DFT results

We ran rigid-ion Morse (force field) on Mg2TiSnO6 in R3 and found that its incompressibility is 156 GPa.
We ran GGA-PBEsol on antiperovskite potassium auride oxide (-0.5% biaxial strain in the (001) plane) and found that its incompressibility is 22 GPa.